DFT results

Si4GeC3 (space group P-43m), N substituting for Ge, 1 in 4
functional: GGA-PBE
density of states within about 0.4 eV of the Fermi energy: 0.048 states/eV per atom